Within optB86b-vdW, P_{S} (next to 1 Ag, 1 Ge and 2 Rh) in AgGeRhS4 (No. 74) (1-in-16 replacement) (remark: doubtful) is found to have a net spin moment of the cell of 0.005 μB and a largest spin moment on one atom of 0.001 μB.
CaIrP (No. 198) was studied in PET-MAD-S 1.6 (machine-learned potential) (remark: without LO-TO splitting), where its highest zone-center phonon equals 437 cm-1.
the (001) SeTe surface (No. 19) (t_film = 5.6 Å) was studied in GGA-PBEsol, where its theoretical band gap equals 0.98 eV. Experiment gives bulk Se0.5Te0.5 (alloy, P3121) an optical gap of 0.75 eV (approximate, nominal composition, optical absorption).
The (111) surface of C (Fd-3m) (10.3 Å film, hydrogen-capped) was studied in SCC-DFTB+LJ (tight binding), where its theoretical band gap equals 7.28 eV. Experiment gives bulk C (diamond, Fd-3m) a band gap of 5.5 eV (300 K).